aluminum interfacial diffusion at the coincidence-lattice interface of Ru(0001) against N-terminated TiN(111), periodic interface cell with 16:13 surface cells, 13.9° between the lattices, TiN strain 0.3% × 0.3% by RPBE (remark: the same calculation in r2SCAN missed its lab check; an idealized interface) -> migration barrier of the pair of substitutional Al and a vacancy on Ru sites (along [2-1-10]) 2.19 eV, migration barrier of the pair of substitutional Al and a vacancy on Ru sites (along [01-10]) 2.19 eV